Simulation summary

Ti-doped tetragonal ZrO₂ (P42/nmc) with 6.25% of the cation sites substituted, film constrained in plane to the (111) net of the polar phase, biaxially strained by +2%, own lowest-energy orientation, alloy modeled by one Zr₃₀Ti₂O₆₄ SQS by r2SCAN+rVV10 (remark: this method missed its lab check) => energy relative to the polar Pca21 film 4.8 meV per formula unit
Ir(C₂H₄)₂ adsorbed on the Ir (111) facet by rev-vdW-DF2 (remark: this method missed its lab check) => formation energy (against Ir(s), CH4(g) and H2(g)) 3.33 eV